r2SCAN on HSE06 geometries predicts that O on C's site next to O on C's site in C in Fd-3m (charge +1, spin 1/2, about Cs symmetry, nucleus: C with 4 C at 1.47 to 1.55 Å, 1.47 Å from the atom with the most spin, mean of 2 alike) (remark: in a test radical the isotropic part was over 25% off the all-electron value) has a ¹³C Fermi contact term a of -29.7 MHz and a ¹³C anisotropic hyperfine parameter b (A∥ = a + 2b) of 1.10 MHz.

PBEsol on HSE06 geometries predicts that the Ca$_\text{Al}$-C$_\text{O}$ complex in alpha-Al$_2$O$_3$ (charge 0, spin 1/2, about C1 symmetry, nucleus: C with 1 O at 1.51 Å, 3 Al at 1.91 to 2.14 Å and 1 Ca at 2.31 Å, part of the defect and with the most spin) (remark: this charge is never the stable one) has a ¹³C Fermi contact term a of 42.2 MHz, a ¹³C anisotropic hyperfine parameter b (A∥ = a + 2b) of 61.5 MHz and a local spin population from Voronoi analysis of 0.584 electrons.

r2SCAN on HSE06 geometries gives the Va$_\text{Si}$-C$_\text{Si}$ complex in 3C-SiC (3C polytype, charge -1, spin 3/2, about Cs symmetry, nucleus: C with 3 Si at 1.83 Å, 3.62 Å from the atom with the most spin) (remark: in a test radical the isotropic part was over 25% off the all-electron value) a ¹³C Fermi contact term a of 58.6 MHz and a ¹³C anisotropic hyperfine parameter b (A∥ = a + 2b) of 16.7 MHz.

HSE06 predicts that the Lu$_\text{Hf}$-C$_\text{O}$ complex in monoclinic HfO$_2$ (charge +2, spin 1/2, on the O site with 3 Hf at a mean 2.08 Å, about C1 symmetry, nucleus: C with 2 O at 1.37 to 1.41 Å, 2 Hf at 2.30 to 2.50 Å and 1 Lu at 2.65 Å, part of the defect and with the most spin) has a ¹³C Fermi contact term a of 82.1 MHz, a ¹³C anisotropic hyperfine parameter b (A∥ = a + 2b) of 59.3 MHz, a local spin population from Voronoi analysis of 0.541 electrons, a net s-electron spin within the atom's projector augmented-wave sphere of 0.021 electrons and a site-projected net spin of p character (PAW sphere) of 0.294 electrons.

HSE06 predicts that the Mg$_\text{B}$-C$_\text{N}$ complex in h-BN (at the measured lattice, charge +1, spin 1/2, about Cs symmetry, nucleus: C with 2 B at 1.49 Å and 1 Mg at 2.10 Å, part of the defect, 2.69 Å from the atom with the most spin) has a ¹³C Fermi contact term a of 27.0 MHz, a ¹³C anisotropic hyperfine parameter b (A∥ = a + 2b) of -35.2 MHz, a local spin population from Voronoi analysis of -0.104 electrons, a net s-electron spin within the atom's projector augmented-wave sphere of 0.002 electrons and a site-projected net spin of p character (PAW sphere) of -0.033 electrons.

r2SCAN on HSE06 geometries gives C on O's site next to C on O's site in monoclinic ZrO2 in P21/c (charge -1, spin 1/2, on the O site with 4 Zr at a mean 2.21 Å and the O site with 3 Zr at a mean 2.09 Å, about C1 symmetry, nucleus: C with 1 C at 1.44 Å and 3 Zr at 2.17 to 2.26 Å, part of the defect and with the most spin) (remark: this charge is never the stable one; in a test radical the isotropic part was over 25% off the all-electron value) a ¹³C Fermi contact term a of 44.7 MHz and a ¹³C anisotropic hyperfine parameter b (A∥ = a + 2b) of 29.8 MHz.